DFT results

With r2SCAN, we obtain for Mg2RhAg (P4/mmm) a principal component of the electric field gradient at the silver site of 8.75 ×10²¹ V/m² and a ηQ(Ag) of 0.00.

Calculations on orthorhombic Ca3LaS4 (Cmmm) with r2SCAN yield a principal component of the electric field gradient at the lanthanum site of -0.83 ×10²¹ V/m², a ηQ(La) of 0.98, a La quadrupolar coupling constant CQ (absolute value) of 4.14 MHz and a highest NQR transition frequency for La of 0.796 MHz.